Computed values

Formula & System & Functional & Remark & Result \\
\hline
reaction Rh(cod)(Cp)* → Rh(cod)* + (Cp)* on Rh(211) precovered with 7.9 NH per nm² & 1.78 nm² cell, cod: 1,5-cyclooctadiene & rev-vdW-DF2 & this method missed its lab check on clean surfaces' barriers & intrinsic activation energy of the surface step, from the adsorbed reactant 2.10 eV; apparent activation energy relative to the gas-phase reactant 1.09 eV \\
reaction RuO(dmbd)* → Ru(dmbd)* + O* on Ru(10-11) & dmbd: 2,3-dimethylbutadiene & RPBE//rev-vdW-DF2 & - & intrinsic activation energy of the surface step, from the adsorbed reactant 0.04 eV \\